DFT results

Li2FeCl4 (Cmmm) by r²SCAN -> maximum local spin moment 3.525 μ_B
Ga3PAs2 (P3m1), neutral P-on-Ga antisite (site 2 of 6), 36-atom cell by WC -> calculated ε(lowest unoccupied) − ε(highest occupied) 0.170 eV
L12 Ag3In, point defect Ag(In)^{0}, 32-atom cell by GGA-PBE (remark: doubtful) -> near-Fermi-level density of states (DOS, window half-width ≈ 0.4 eV) 0.306 states/eV per atom
Ti2GeO6 (C2) by rigid-ion Morse (force field) (remark: doubtful) -> volume per atom 18.5 Å3/atom
PbGe (F-43m) by GGA-PBE -> near-Fermi-level density of states (DOS, window half-width ≈ 0.4 eV) 0.173 states/eV per atom
Cd2SeTe (P3m1) by PET-MAD-S 1.6 (machine-learned potential) -> volume per atom 32.0 Å3/atom
(110)-oriented Na2HF surface (P4/mmm), 9.4 Å film by PBEsol+D3(BJ) -> electron affinity 0.69 eV
Co8Si2VGe (Pm) by PET-OMat-S (machine-learned potential) -> E_f -0.30 eV per atom
(010)-oriented monoclinic LaBO3 surface, 10.3 Å film by HSE06@PBE -> electron affinity 1.26 eV
MgZnF4 (Cmmm), neutral F vacancy (next to 2 Mg and 1 Zn), under -2% of biaxial strain in the (001) plane ({001} on the underlying tetragonal axes), 24-atom cell by GGA-PBE (remark: doubtful) -> total magnetization of the cell 1 μ_B
NbSSe (R3m) by vdW-DF-cx (remark: doubtful: it includes the strain energy of another functional's geometry) -> E_f -1.09 eV per atom
In4AlGaN6 (Cm), neutral In vacancy (site 1 of 4), 36-atom cell by GGA-PBE -> total magnetization of the cell 3 μ_B, maximum local spin moment 0.487 μ_B
α-NaS (P-62m), point defect Br(S) (site 2 of 2), 5.56% Br by HSE03 -> maximum local spin moment 0.113 μ_B
ordered GaTe0.5Se0.5 (P6_3mc), point defect Sb(Se), 1 in 8 by PBE+D3(BJ) -> unit-cell edge length a 3.966 Å, lattice parameter c 16.16 Å, mean dopant-site bond length (CN = 3) 2.615 Å, ΔV/V (per-atom volumes) 0.299 %
Si5C3Ge2 (C2), (100) surface, 15.3 Å film by r²SCAN (remark: doubtful: it includes the strain energy of another functional's geometry) -> surface formation energy 1.84 J/m2
Si2CGe (R3m), point defect Ga(Si) (3-fold site), 1 in 14 by GGA-PBEsol -> substitutional energy -0.92 eV
Zn2SSe (Pmc21), (010) surface, 20.5 Å film by HSE06@PBE -> electron affinity 3.84 eV
Al5P2As3 (R3m) by SevenNet-0 (machine-learned potential) -> Hill shear modulus 35.79 GPa, Hill-averaged Young's modulus 92.96 GPa, elastic constant C11 131.1 GPa, elastic constant C12 54.22 GPa, elastic constant C13 47.23 GPa, elastic constant C33 133.5 GPa
Pb4SnSeTe2S2 (Imm2) by LDA (remark: doubtful: it includes the strain energy of another functional's geometry) -> alloy formation enthalpy from the Imm2 parent compounds Pb4SnSeTe4 and Pb4SnSeS4 41.10 meV per atom
zinc-blende GaSb, point defect S(Sb), 1 in 16 by PBE+D3(BJ) (remark: doubtful: it includes the strain energy of another functional's geometry) -> substitutional energy -0.26 eV
(11-20)-oriented TiTaAlC surface (P-3m1), 4.6 Å film by GGA-PBE -> mean nearest-neighbour (NN) spacing 2.245 Å, slab thickness between the outermost nuclei 3.082 Å, min. internuclear distance 2.019 Å
YScTa2O8 (P2), F substituting for O (next to 2 Ta and 1 Y), 12.5% F by GGA-PBE -> total magnetization of the cell 1 μ_B, maximum local spin moment 0.141 μ_B
MnFe2Co2 (Immm) by MEAM (force field) -> bulk modulus B 184 GPa
(100)-oriented CsZr2As2 surface (I4/mmm), 4.5 Å film by GGA-PBE -> vacuum work function 2.41 eV
(100)-oriented Co2HfSi2 surface (I4/mmm), 7.4 Å film by GGA-PBE -> near-Fermi-level density of states (DOS, window half-width ≈ 0.2 eV) 0.944 states/eV per atom
Ta2NbGe6 (C222), (001) surface, 20.4 Å film by r²SCAN -> vacuum work function 4.44 eV
PtNiAlAs (Pmn2_1) by PET-OMat-S (machine-learned potential) -> E_f -0.48 eV per atom
(010)-oriented Cs3OCl surface (Pnma), 9.0 Å film by GGA-PBE -> mean nearest-neighbour (NN) spacing 2.816 Å, slab thickness between the outermost nuclei 7.745 Å, min. internuclear distance 2.550 Å
GeP (C2/m), 2D sheet, 2 layers by PBE+D3(BJ) -> mean nearest-neighbour (NN) spacing 2.356 Å, vertical distance between the top and bottom atoms 10.93 Å, mean interlayer d-spacing 6.017 Å
Hf6ZrC4N3 (R3m) by GGA-PBE -> near-Fermi-level density of states (DOS, window half-width ≈ 0.4 eV) 0.199 states/eV per atom
(100)-oriented o-HfO2 surface (Pca2_1), 10.4 Å film by HSEsol (remark: doubtful: the cells may differ in a second way, such as a distortion that only some of them made, so their differences needn't come from the stated change) -> calculated minimum vertical band gap 5.669 eV [measured: bulk HfO2 (phase not stated): smallest direct gap = 5.9 eV]
(010)-oriented NiNbO4 surface (P2/c), 10.9 Å film by GGA-PBEsol -> near-Fermi-level density of states (DOS, window half-width ≈ 0.2 eV) 0.381 states/eV per atom, spin polarization near the Fermi level 4.93 %, maximum local spin moment 1.247 μ_B